formula & case & theory & remark & result \\
\hline
Pt & Zn substitutional & GGA-PBEsol & this method missed its lab check & isotropic principal value of the elastic dipole (positive if it expands the crystal) -3.3 eV \\
gaseous CrI2⁺ & sextet, rearranged, cation of: chromium diiodide & ωB97M-V//ωB97X-D3(BJ) & the quartet is spin-contaminated, so the true gap may differ much & electronic energy of the quartet relative to the sextet 0.19 eV \\